compound	system	method	remark	mean energy of the minority-spin Ce f level in the conduction band (above the valence band edge) [eV]	bottom of the minority-spin Ce f level in the conduction band (above the valence band edge) [eV]	top of the minority-spin Ce f level in the conduction band (above the valence band edge) [eV]	filling of the minority-spin Ce f level in the conduction band [%]	share on Ce of the minority-spin Ce f level in the conduction band [%]
bulk ZnO (P63mc) in which cerium occupies 2.78% of the zinc positions (impurity density 1.2×10²¹ cm⁻³)	periodic array of neutral dopants, at the undoped r2SCAN lattice, site symmetry m, no spin-orbit coupling	LAK on r2SCAN geometries	not checked against measurements; another form is close in energy, and other methods may prefer it	4.91	4.30	6.21	0.0	75